Computed values

CuBi3O6 in P2/m, (110) surface, 9.5 Å film by r2SCAN meta-GGA => VBM depth below vacuum 5.42 eV
BeTlBr3 in C2/m, (001) surface, 16.3 Å film by DFT (PBEsol) => VBM depth below vacuum 6.53 eV
MgCuAs in P3m1, (11-20) surface, 6.2 Å film by HSE12s => VBM depth below vacuum 5.15 eV
GeO in Imm2, sheet, 2-layer-thick film by DFT-LDA => VBM depth below vacuum 5.89 eV
BaPdS2, (110) film, thickness ≈ 11 Å by WC => VBM depth below vacuum 3.23 eV
CaPdBN(100) surface in P4/nmm, 13.1 Å slab by HSE06 hybrid DFT => VBM depth below vacuum 3.28 eV
SrAg2GeS4(001) surface in I222, 7.6 Å slab by HSE06 hybrid DFT => VBM depth below vacuum 6.04 eV
BaAg2GeS4(100) surface in I222, 10.0 Å slab by HSE06 hybrid DFT (remark: doubtful: a label or description may not fit the structure that was computed) => VBM depth below vacuum 5.83 eV